DFT results

* amorphous InGaZnO4, O atom (bonded to 2 In, 1 Ga and 1 Zn; 3.14 Å from the defect) at an O vacancy (charge 0; the missing O was bonded to 2 In, 1 Ga and 1 Zn; nearest metals In at 2.0 Å, In at 2.1 Å, Ga at 2.4 Å, Zn at 2.4 Å and In at 3.2 Å): HSE06 on r2SCAN geometries (remark: such values missed their lab check; a learned potential made the glass) NQCC C_Q for ¹⁷O 2.73 MHz